Computed values

GaRuO₄ (#14) by r²SCAN → percentage of the positive CTE contribution offset by negative-Grüneisen modes at 300 K (r2SCAN) 3 %, direction-averaged CLTE at 300 K (full QHA with r2SCAN) 5.4 ppm/°C